tetragonal Bi2Pd2ZrMg (I-42d, #122), at a temperature of 300 K; DFT (r2SCAN) (remark: metallic, and in good metals electrons carry most of the heat; the lattice part leaves out scattering by electrons, so may be too high); lattice contribution to the thermal conductivity parallel to a 5.0 W/mK; lattice thermal conductivity along the b axis 5.0 W/mK; lattice thermal conductivity along [001] 4.7 W/mK
triclinic PdAgF6 (P-1, #2), at a temperature of 300 K; DFT (r2SCAN); lattice contribution to the thermal conductivity parallel to a 2.0 W/mK; lattice thermal conductivity along the b axis 3.2 W/mK; lattice thermal conductivity along [001] 3.6 W/mK
Bi2MgS4 (C2/m), at 300 K; DFT (r2SCAN); lattice heat conductivity 2.0 W/mK; monoisotopic lattice thermal conductivity 2.0 W/mK; lattice thermal conductivity of a polycrystal with 100 nm grains 1.6 W/mK; phonon thermal diffusivity D_ph 1.2 mm²/s; C_V/V 1.58 MJ/(m³ K); mode-heat-capacity-weighted average anharmonic linewidth as a percentage of frequency 3.5
triclinic FeVP2O8F2 (P-1, #2), at a temperature of 600 K; r²SCAN+U; lattice heat conductivity 3.2 W/mK; monoisotopic lattice thermal conductivity 3.2 W/mK; lattice thermal conductivity of a polycrystal with 100 nm grains 2.8 W/mK; phonon thermal diffusivity D_ph 1.0 mm²/s; C_V/V 3.12 MJ/(m³ K); mode-heat-capacity-weighted average anharmonic linewidth as a percentage of frequency 4.5
AgMgZn2Se4 (I-42m), at 300 K; r²SCAN+rVV10 (remark: metallic, and in good metals electrons carry most of the heat; the lattice part leaves out scattering by electrons, so may be too high); lattice heat conductivity 2.1 W/mK; monoisotopic lattice thermal conductivity 2.1 W/mK; lattice thermal conductivity of a polycrystal with 100 nm grains 1.5 W/mK; phonon thermal diffusivity D_ph 1.3 mm²/s; C_V/V 1.63 MJ/(m³ K); mode-heat-capacity-weighted average anharmonic linewidth as a percentage of frequency 2.7
tetragonal Au2SrS4 (I41/a, #88), at a temperature of 300 K; DFT (r2SCAN); lattice heat conductivity 8.4 W/mK; monoisotopic lattice thermal conductivity 8.5 W/mK; lattice thermal conductivity of a polycrystal with 100 nm grains 3.9 W/mK; phonon thermal diffusivity D_ph 5.1 mm²/s; C_V/V 1.66 MJ/(m³ K); mode-heat-capacity-weighted average anharmonic linewidth as a percentage of frequency 0.91
tetragonal TaTiO4 (I41md, #109), at a temperature of 300 K; r²SCAN+U; lattice heat conductivity 9.8 W/mK; monoisotopic lattice thermal conductivity 9.8 W/mK; lattice thermal conductivity of a polycrystal with 100 nm grains 6.0 W/mK; phonon thermal diffusivity D_ph 3.6 mm²/s; C_V/V 2.75 MJ/(m³ K); mode-heat-capacity-weighted average anharmonic linewidth as a percentage of frequency 1.9
tetragonal CdCuF4 (I4/mcm, #140), at a temperature of 300 K; DFT (r2SCAN); lattice contribution to the thermal conductivity parallel to a 3.5 W/mK; lattice thermal conductivity along the b axis 3.5 W/mK; lattice thermal conductivity along [001] 3.8 W/mK